DFT results

r2SCAN run on ZrSiTe, two-dimensional structure, uniaxially strained by +3% along a shortest lattice vector, transverse dimensions unchanged finished: lowest zone-center optical phonon frequency (negative if imaginary) = 62.94 cm-1
PET-OMat-S (machine-learned potential) run on CrGeF4 (C2/c, #15) (remark: not the ground state) finished: lowest zone-center optical phonon frequency (negative if imaginary) = -174.0 cm-1
PBEsol run on Zr2Hf2C3O (R-3m, #166) finished: lowest zone-center optical phonon frequency (negative if imaginary) = 98.56 cm-1
PBEsol run on AlIr7 (I4/mmm, #139) finished: lowest zone-center optical phonon frequency (negative if imaginary) = 101.5 cm-1
PBEsol run on ordered In0.25Ga0.75As0.75Sb0.25 (P3m1, #156) finished: lowest zone-center optical phonon frequency (negative if imaginary) = 35.01 cm-1
PET-OMat-S (machine-learned potential) run on GaBiSn2Se2S3 (Cm, #8) finished: lowest zone-center optical phonon frequency (negative if imaginary) = -113.4 cm-1
PET-MAD-S 1.6 (machine-learned potential) run on AlWTiC (P-6m2, #187) finished: lowest zone-center optical phonon frequency (negative if imaginary) = 65.82 cm-1
PET-OMat-S (machine-learned potential) run on Zn5CdS4Te2 (R3, #146) finished: lowest zone-center optical phonon frequency (negative if imaginary) = 48.82 cm-1
PET-OMat-S (machine-learned potential) run on Co2Pd2Fe3 (I4mm) (remark: doubtful: it relaxed to a cell whose proportions differ from the given one's by over 8%) finished: lowest zone-center optical phonon frequency (negative if imaginary) = 86.15 cm-1
MACE-MPA-0+D3(BJ) (machine-learned potential) run on Bi2CuLiO2S2 (P-4m2, #115) finished: lowest zone-center optical phonon frequency (negative if imaginary) = 56.69 cm-1
PET-OMat-S (machine-learned potential) run on CoNi2InSb (P3m1) finished: lowest zone-center optical phonon frequency (negative if imaginary) = 82.25 cm-1
CAM-B3LYP run on KBaAs (F-43m) finished: lowest zone-center optical phonon frequency (negative if imaginary) = 106.8 cm-1
SevenNet-0 (machine-learned potential) run on Ru2MoAl3 (P4/mmm, #123) finished: lowest zone-center optical phonon frequency (negative if imaginary) = 81.84 cm-1
PBEsol run on B2NSb, two-dimensional structure, biaxially strained in plane by +2.25% finished: lowest zone-center optical phonon frequency (negative if imaginary) = 134.2 cm-1
HSE06 run on PdCa8 (Fm-3m, #225) finished: lowest zone-center optical phonon frequency (negative if imaginary) = 64.57 cm-1
PET-OMat-S (machine-learned potential) run on NiCo4Fe4Mn (P4mm, #99) finished: lowest zone-center optical phonon frequency (negative if imaginary) = 59.03 cm-1
PET-MAD-S 1.6 (machine-learned potential) run on Al2PbS4 (I422, #97) finished: lowest zone-center optical phonon frequency (negative if imaginary) = -31.01 cm-1
MACE-MPA-0 (machine-learned potential) run on Ta5CN4 (R-3m, #166) finished: lowest zone-center optical phonon frequency (negative if imaginary) = -61.54 cm-1
rVV10 run on TiTa2WS8 (P2/m) finished: lowest zone-center optical phonon frequency (negative if imaginary) = 28.24 cm-1
PET-OMat-S (machine-learned potential) run on Pb2BaRb2Te4 (C2/m, #12) finished: lowest zone-center optical phonon frequency (negative if imaginary) = 28.09 cm-1
HSE06 run on Al2NiIr2MnZr2 (P-4m2, #115) finished: lowest zone-center optical phonon frequency (negative if imaginary) = 106.7 cm-1
HSE06 run on Au3Ni3Mn2 (Pmmm, #47) (remark: doubtful) finished: lowest zone-center optical phonon frequency (negative if imaginary) = 77.55 cm-1
PET-OMat-S (machine-learned potential) run on Al2SSe2 (Immm, #71) finished: lowest zone-center optical phonon frequency (negative if imaginary) = 75.30 cm-1
SevenNet-l3i5 (machine-learned potential) run on Ni2PdNbSi4 (Pm, #6) finished: lowest zone-center optical phonon frequency (negative if imaginary) = 109.7 cm-1